Calculated properties

Formula	Symmetry	Case	lab value	Functional	Result
Fe4W2O9	Cc	-	-	r²SCAN+U	energy of formation -1.74 eV per atom
Hf₂TiO₆	No. 15	no spin	-	DFT-r2SCAN	volume 10.8 Å³ per atom
CrAu₇Bi	No. 59	-	-	DFT-r2SCAN	volume 18.8 Å³ per atom
Pt₂Al₃Si(201) surface	No. 51	-	-	DFT-r2SCAN	surface energy 1.28 J/m²
ZnBeWMoN4	R3m	-	-	AFQMC on cohesion (against r²SCAN)	correction by AFQMC to the cohesive energy 0.19 eV per atom
CaAlSn₅	No. 166	-	-	PET-MAD, harmonic, on a structure that the potential relaxed and DFT didn't	lowest optical phonon at Γ (negative if imaginary) by a learned potential 20 cm⁻¹; highest phonon at Γ without the LO shift by a learned potential 263 cm⁻¹; lowest phonon among the waves that double the cell (negative if imaginary) by a learned potential 11 cm⁻¹; most imaginary phonon (negative, or 0 if there is none) by a learned potential 0 cm⁻¹; top of the phonon spectrum by a learned potential 285 cm⁻¹; mean phonon frequency by a learned potential 135 cm⁻¹
trimagnesium dinitride (Mg₃N₂)	No. 12	-	Mg3N2 (Ia-3): density 2.71 g/cm³ (specific gravity), cohesive energy 442.96 kcal/mol (enthalpy of atomisation at 298.15 K)	DFT-r2SCAN	density 2.71 g/cm³; cohesive energy 3.76 eV/atom
CdAl2GeP4	I-4	-	-	DFT-HSE06	computed band gap 1.77 eV